{"compound": "Au2Ga2Ni", "space_group": "P2_1/m, no. 11", "method": "r²SCAN", "unscreened plasma energy of free electrons [eV]": 5.41, "least unscreened plasma energy over polarisations [eV]": 4.25, "lowest plasmon [eV]": 11.93, "plasmonic quality −ε1/ε2 at 633 nm": 0.38, "sunlight absorbed by an opaque piece [%]": 32, "daylight through a 10 nm film [%]": 20}